DFT results

crystal; symmetry; system; functional; remark; result; measured
InScYMg; F-43m; -; PET-OMAD-S (machine-learned potential); -; bulk modulus 55 GPa; -
SOBr2; P2_1/m; -; rVV10; -; mean electron effective mass 1.95 electron masses; -
hexagonal GaN; -; +2% biaxial strain in the (10-10) plane; PBEsol; -; theoretical band gap 1.54 eV; unstrained GaN (hexagonal, P63mc): band gap 3.4 eV
ZnScGaS3Te; P1; -; LAK; -; mean electron effective mass 1.41 electron masses; -
ZrTi2Sr3O9; P-3m1; -2.4% biaxial strain in the (0001) plane; PBEsol; -; "energy relative to the unstrained cell 15.37 meV/atom; mean in-plane stress, positive in tension -8.363 GPa"; -
W2TiMoTe8; P-6m2; -0.75% uniaxial strain along [11-20]; r²SCAN+rVV10; -; volume 26.1 Å³ per atom; -
AlTi3C; Pm-3m; -; r2SCAN; without LO-TO splitting; highest zone-center phonon frequency 693 cm⁻¹; -
InNi2CoSb; P3m1; -; LDA; -; volume 14.7 Å³ per atom; -
Cu2TlGaS4; I-4; -; r2SCAN; -; "density 5.396 g/cm³; mean distance to the nearest neighbour 2.332 Å; lattice constant a 5.458 Å; lattice constant c 10.94 Å; mean distance from the Tl site to its 4 nearest neighbours 2.566 Å"; -
Pd6InCd2MgSi2; R3m; -; mBEEF; -; formation energy -0.56 eV per atom; -
GaZn2Ti; P4/mmm; -; vdW-DF2; without LO-TO splitting; highest zone-center phonon frequency 226 cm⁻¹; -
Al2RhRu2Nb; P4mm; -; r2SCAN; -; "density of states within about 0.2 eV of the Fermi level 0.451 states/eV per atom; Drude plasma energy (mean over directions) 4.131 eV; Drude plasma energy (in the basal plane) 4.689 eV; Drude plasma energy (along c) 2.686 eV; resistivity times mean free path, ρλ (mean over directions) 15.30 10⁻¹⁶ Ω m²; resistivity times mean free path, ρλ (in the basal plane) 11.45 10⁻¹⁶ Ω m²"; -
Hf3Se; Cmcm; -; PBEsol; without LO-TO splitting; highest zone-center phonon frequency 214 cm⁻¹; -
Be3Hg2S4Se; R3m; -; r²SCAN+D4; -; volume 18.8 Å³ per atom; -
VMoCr2N4; P3m1; +0.8% biaxial strain in the (0001) plane; TM; -; theoretical band gap 0.00 eV; -
V2BaO6; C2/m; -; PET-OMat-S (machine-learned potential); -; lowest optical phonon at the zone centre (negative if imaginary) 62.97 cm⁻¹; -